{"compound": "NaNi2S3", "space_group": "P-3m1", "method": "r2SCAN, of the electrons alone", "refractive index n": 3.670}
{"compound": "Na3PO4", "space_group": "#11", "method": "r2SCAN, of the electrons alone, at long wavelengths", "refractive index n": 1.480, "double refraction": 0.005, "measured": "Na3PO4 (P-421c): refractive index = 1.508 (at 589 nm, greatest principal value)"}
{"compound": "Li3AlF6", "space_group": "R-3", "method": "r2SCAN, of the electrons alone, at long wavelengths", "refractive index n": 1.387, "double refraction": 0.016, "measured": "Li3AlF6 (Pna21): refractive index = 1.3714"}
{"compound": "NaLi2As", "space_group": "I-4m2", "method": "r2SCAN, of the electrons alone, at long wavelengths", "refractive index n": 2.670, "double refraction": 0.003}
{"compound": "GaAcO3", "space_group": "#8", "method": "PBEsol, of the electrons alone, at long wavelengths", "refractive index n": 2.078, "double refraction": 0.099}
{"compound": "Y2(SO4)3", "space_group": "C222", "method": "r2SCAN, of the electrons alone, at long wavelengths", "refractive index n": 1.595, "double refraction": 0.102}
{"compound": "ZrHfO4", "space_group": "#18", "method": "r2SCAN, of the electrons alone, at long wavelengths", "refractive index n": 2.130, "double refraction": 0.084}
{"compound": "Al2Sc3C2O2N", "space_group": "#166", "method": "r2SCAN, of the electrons alone, at long wavelengths", "refractive index n": 2.855, "double refraction": 0.426}
{"compound": "RbNaTa2O6", "space_group": "Amm2", "method": "r2SCAN, of the electrons alone, at long wavelengths", "refractive index n": 2.178, "double refraction": 0.043}
{"compound": "NaAlSiS4", "space_group": "I-4", "method": "r2SCAN, of the electrons alone, at long wavelengths", "refractive index n": 1.985, "double refraction": 0.015}
{"compound": "Bi13O20", "space_group": "#146", "method": "r2SCAN, of the electrons alone, at long wavelengths", "refractive index n": 2.461, "double refraction": 0.006}
{"compound": "MgCuLiS2", "space_group": "#156", "method": "r2SCAN, of the electrons alone", "refractive index n": 2.345, "double refraction": 0.171}